Simulation summary

1. Ba2BiV2O7(PO4) (P21/c), (101) surface: DFT (r2SCAN) surface energy 0.59 J/m²
2. KO12RbTa2Te2(1 1 1) surface (C2221, #20): DFT (r2SCAN) (remark: may be polar) surface energy 1.18 J/m²
3. C2Hf3Hg2N2Zr2(0001) surface (R-3m, #166): DFT (r2SCAN) surface energy 0.97 J/m²
4. CaHf2O6Sr(0 1 1) surface (Pmn21, #31): r2SCAN+rVV10 surface energy 1.54 J/m²